Simulation summary

Within r2SCAN, tetragonal TiTa in P4/nmm is found to have a total magnetic moment per atom of 0.00 Bohr magnetons per atom.
Within r2SCAN, cubic K₂TaWO₆ in Fm-3m is found to have a total magnetic moment per atom of 0.00 Bohr magnetons per atom.
Within r2SCAN, Mg2NbS2F3 in P-6m2 is found to have a total magnetic moment per atom of 0.00 Bohr magnetons per atom.
Within r2SCAN, tetragonal BaCa₂ in I4/mmm is found to have a total magnetic moment per atom of 0.00 Bohr magnetons per atom.
BaTiWO6 in Pmc21 was studied in r2SCAN+rVV10, where its total magnetic moment per atom equals 0.00 Bohr magnetons per atom.
Within vdW-DF3-opt2, tetragonal YTe₃Se in P4/nmm is found to have a total magnetic moment per atom of 0.00 Bohr magnetons per atom.
orthorhombic VRuIr₆ in Immm was studied in r2SCAN, where its total magnetic moment per atom equals 0.04 Bohr magnetons per atom.
Within r2SCAN, tetragonal BeGa₂SnAs₄ in I-4 is found to have a total magnetic moment per atom of 0.00 Bohr magnetons per atom.
tetragonal Mg₆ZnVO₈ in P4/mmm was studied in r2SCAN+U, where its total magnetic moment per atom equals 0.00 Bohr magnetons per atom.
Within r2SCAN, Be2SiS4 in I-42m is found to have a total magnetic moment per atom of 0.00 Bohr magnetons per atom.
orthorhombic ReTcB₄ in Pmm2 was studied in r2SCAN, where its total magnetic moment per atom equals 0.00 Bohr magnetons per atom.
Within r2SCAN, orthorhombic Ta₃Ru₅ in Pbam is found to have a total magnetic moment per atom of 0.00 Bohr magnetons per atom.
BaMgSn2Te2O12 in P312 was studied in r2SCAN, where its total magnetic moment per atom equals 0.00 Bohr magnetons per atom.
Within r2SCAN+U, cubic LiCuO₂ in Fd-3m is found to have a total magnetic moment per atom of 0.50 Bohr magnetons per atom.
rhombohedral HfVO₃ in R3c was studied in r2SCAN+U, where its total magnetic moment per atom equals 0.00 Bohr magnetons per atom.
Within r2SCAN+rVV10, ZnGaAsS in Pmm2 is found to have a total magnetic moment per atom of 0.00 Bohr magnetons per atom.
triclinic MgNb₃O₅ in P-1 was studied in r2SCAN+U, where its total magnetic moment per atom equals 0.00 Bohr magnetons per atom.
Within HSE06+D3, AgSi2As3 in Imm2 is found to have a total magnetic moment per atom of 0.00 Bohr magnetons per atom.
Within r2SCAN, D023 MgAg3 in I4/mmm is found to have a total magnetic moment per atom of 0.00 Bohr magnetons per atom.
Within r2SCANh, monoclinic Ge₂Nb₄O₁₁S in Pc is found to have a total magnetic moment per atom of 0.00 Bohr magnetons per atom.
rhombohedral Cu₂SeS in R3m was studied in r2SCAN+rVV10, where its total magnetic moment per atom equals 0.00 Bohr magnetons per atom.
GaAsO4 in Cmmm was studied in r2SCAN, where its total magnetic moment per atom equals 0.00 Bohr magnetons per atom.
double perovskite Ca₂FeWO₆ was studied in r2SCAN+U, where its total magnetic moment per atom equals 0.00 Bohr magnetons per atom.
orthorhombic YPt₃O₆ in Cmmm was studied in PBEsol, where its total magnetic moment per atom equals 0.00 Bohr magnetons per atom.